DFT results

Within perturbation theory for the Raman spectrum (r²SCAN, on vdW-DF3-opt2's modes), ZrP2O7 (R-3) is found to have a Raman efficiency of the most intense line between 700 and 1400 cm⁻¹ of 144.5 10⁻⁹ per cm and steradian, an integrated intensity of the dominant Raman line in the 700 to 1400 cm⁻¹ window normalised to the sum over all lines above 50 cm⁻¹ (LO lines excluded) of 57 % and a Raman efficiency summed over all non-longitudinal modes between 700 and 1400 cm⁻¹ of 151.4 10⁻⁹ per cm and steradian.